Calculated properties

gas-phase reaction W(NEtMe)5 → W(NHMe)(NEtMe)4 + C2H4 by transition-state theory on ωB97M-V//PBE0-D3(BJ) (remark: not checked against measurements) -> log10 k∞ (s⁻¹) at 200 °C -13.1, log10 k∞ (s⁻¹) at 300 °C -8.5, log10 k∞ (s⁻¹) at 400 °C -5.3
the gas-phase reaction TaCl4(NMe2) → TaHCl4 + MeN=CH2 by transition-state theory on ωB97M-V//PBE0-D3(BJ) (remark: not checked against measurements; the saddle lies below the separated products) -> log10 k∞ (s⁻¹) at 200 °C -7.1, log10 k∞ (s⁻¹) at 300 °C -3.6, log10 k∞ (s⁻¹) at 400 °C -1.1
the gas-phase reaction SiMe3(NHtBu) → SiMe3(NH2) + Me2C=CH2 by transition-state theory on r²SCAN-D4//PBE0-D3(BJ) (remark: not checked against measurements) -> log10 k∞ (s⁻¹) at 200 °C -18.1, log10 k∞ (s⁻¹) at 300 °C -12.6, log10 k∞ (s⁻¹) at 400 °C -8.8
gas-phase reaction SiH2(NMe2)2 → Si(NMe2)2 + H2 by transition-state theory on ωB97M-V//PBE0-D3(BJ) (remark: not checked against measurements) -> log10 k∞ (s⁻¹) at 200 °C -20.0, log10 k∞ (s⁻¹) at 300 °C -14.1, log10 k∞ (s⁻¹) at 400 °C -9.9
gas-phase reaction AlH2(vinyl) → AlH + C2H4 by transition-state theory on CCSD(T)//ωB97M-V (remark: not checked against measurements) -> log10 k∞ (s⁻¹) at 200 °C -17.8, log10 k∞ (s⁻¹) at 300 °C -12.4, log10 k∞ (s⁻¹) at 400 °C -8.6
the gas-phase reaction BMe2(StBu) → BMe2(SH) + Me2C=CH2 by transition-state theory on r²SCAN-D4//PBE0-D3(BJ) (remark: not checked against measurements) -> log10 k∞ (s⁻¹) at 200 °C -8.3, log10 k∞ (s⁻¹) at 300 °C -4.4, log10 k∞ (s⁻¹) at 400 °C -1.6
the gas-phase reaction SnH3(NCO) → SnH2 + HNCO by transition-state theory on r²SCAN-D4//PBE0-D3(BJ) (remark: not checked against measurements) -> log10 k∞ (s⁻¹) at 200 °C -8.1, log10 k∞ (s⁻¹) at 300 °C -4.3, log10 k∞ (s⁻¹) at 400 °C -1.7
gas-phase reaction Zr(NEt2)(OMe)3 → ZrH(OMe)3 + EtN=CHMe by transition-state theory on CCSD(T)//PBE0-D3(BJ) (remark: not checked against measurements; the saddle lies below the separated products) -> log10 k∞ (s⁻¹) at 200 °C -5.1, log10 k∞ (s⁻¹) at 300 °C -2.0, log10 k∞ (s⁻¹) at 400 °C 0.3